Q: What does TASK give for a neutral Zn-site vacancy (VZn) (4-fold site) in Zn$_{3}$MgSi$_{2}$O$_{8}$ [#44] (28-site supercell)?
A: The net spin magnetisation per cell is 2 Bohr magnetons and the largest on-site spin moment is 0.333 Bohr magnetons.

Task: estimate the r2SCAN+D3(BJ)-ATM result for a neutral Ga-site vacancy (VGa) in Ga$_{2}$CdSiO$_{6}$ [#164] (40-site supercell).
Answer: net spin magnetisation per cell 3 Bohr magnetons and largest on-site spin moment 0.815 Bohr magnetons